Simulation summary

zinc-blende calcium telluride, P = 1.5 GPa; r2SCAN; enthalpy difference with respect to the NiAs-type structure 344.4 meV per atom